Simulation summary

At the r2SCAN+rVV10 with HSE06 band edges level, the Cu(100) (Fm-3m)/InF3(10-14) (R-3c) contact, fit 2 (remark: this method failed a lab check: a barrier's change between two metals on one substrate) shows an electron injection barrier of 1.30 eV and a hole injection barrier of 5.14 eV.
At the r2SCAN+rVV10 with HSE06 band edges level, the Pt(111) (Fm-3m)/SnWO4(010) (Pnna) contact (remark: this method failed a lab check: a barrier's change between two metals on one substrate) shows an electron injection barrier of 0.792 eV and a hole injection barrier of 0.986 eV.
According to r2SCAN+rVV10 with HSE06 band edges, P-6m2 NbN(10-10) on I41/amd HfSiO4(110) (remark: this method failed a lab check: a barrier's change between two metals on one substrate) has an electron injection barrier of 3.89 eV and a hole injection barrier of 3.40 eV.
At the r2SCAN+rVV10 with HSE06 band edges level, the PtCoO2(01-12) (R-3m)/InSb(110) (F-43m) contact (remark: this method failed a lab check: a barrier's change between two metals on one substrate) shows an electron injection barrier of -0.227 eV and a hole injection barrier of 0.315 eV.
According to r2SCAN+rVV10 with HSE06 band edges, the Co2MnSi(110) (Fm-3m)/ZnS(110) (F-43m) contact (remark: this method failed a lab check: a barrier's change between two metals on one substrate) has an electron injection barrier of 0.475 eV and a hole injection barrier of 2.93 eV.
At the r2SCAN+rVV10 with HSE06 band edges level, the Co2MnSi(111) (Fm-3m)/SrWO4(112) (I41/a) contact (remark: this method failed a lab check: a barrier's change between two metals on one substrate) shows an electron injection barrier of 1.19 eV and a hole injection barrier of 4.76 eV.
According to r2SCAN+rVV10 with HSE06 band edges, the Co2FeAl(111) (Fm-3m)/MgCl2(0001) (P-3m1) contact (remark: this method failed a lab check: a barrier's change between two metals on one substrate) has an electron injection barrier of 1.28 eV and a hole injection barrier of 5.72 eV.
At the r2SCAN+rVV10 with HSE06 band edges level, the AuSn4(001) (Ccce)/CeO2(111) (Fm-3m) contact (remark: this method failed a lab check: a barrier's change between two metals on one substrate) shows an electron injection barrier of 0.763 eV and a hole injection barrier of 2.71 eV.
According to r2SCAN with HSE06 band edges, Os on ZnSe(001) (remark: this method failed a lab check: a barrier's change between two contacts on one III–V crystal; this method failed a lab check: a barrier's change between two nitrides or other such compounds on Si or Ge) has an electron injection barrier of 1.64 eV and a hole injection barrier of 0.646 eV.
At the r2SCAN+rVV10 with HSE06 band edges level, the TmIn3(100) (Pm-3m)/BaS(100) (Fm-3m) contact, fit 2 (remark: this method failed a lab check: a barrier's change between two metals on one substrate; 4f levels left out) shows an electron injection barrier of 0.240 eV and a hole injection barrier of 2.82 eV.
At the r2SCAN+rVV10 with HSE06 band edges level, the ScPt3(100) (Pm-3m)/SrZrO3(100) (Pm-3m) contact (remark: this method failed a lab check: a barrier's change between two metals on one substrate) shows an electron injection barrier of 0.724 eV and a hole injection barrier of 4.12 eV.
At the r2SCAN+rVV10 with HSE06 band edges level, R-3c Ni3C(01-12) on P42/mnm GeO2(100) (remark: this method failed a lab check: a barrier's change between two metals on one substrate) shows an electron injection barrier of -0.175 eV and a hole injection barrier of 3.93 eV.